According to r2SCAN+rVV10, a freestanding AlN thin film with (0001) orientation and 6 cation layers derived from the wurtzite structure (P63mc) (2×2 cell, with 1 × (F⁻ added on the positive face and H⁺ added on the negative face) per 33 Å² cell, faces named by its polarization as cut) (remark: not checked against measurements; the film left that phase as it relaxed, and what it became depends on the search) has a distance between cation planes 1 and 2, counting from the positively polarised side of 2.374 Å, a distance between cation planes 2 and 3, counting from the positively polarised side of 2.738 Å, a distance between cation planes 3 and 4, counting from the positively polarised side of 2.433 Å, a distance between cation planes 4 and 5, counting from the positively polarised side of 2.712 Å and a distance between cation planes 5 and 6, counting from the positively polarised side of 2.371 Å.